DFT results

[MACE-MPA-0 (machine-learned potential)] Ta-W-V compound Ta5WV4 in P4/mmm: volume = 16 Å³ per atom
[GGA-PBEsol] Cu2InAlSSe3 in P1: volume = 22 Å³ per atom